First-principles data

We ran AM05 on Ti$_4$Pt$_4$In$_2$BiSb in I-4, No. 82 and found that its Ti$_2$Pt$_2$InSb–Ti$_2$Pt$_2$InBi mixing energy (I-42d endmembers as reference) is 0.754 meV/atom.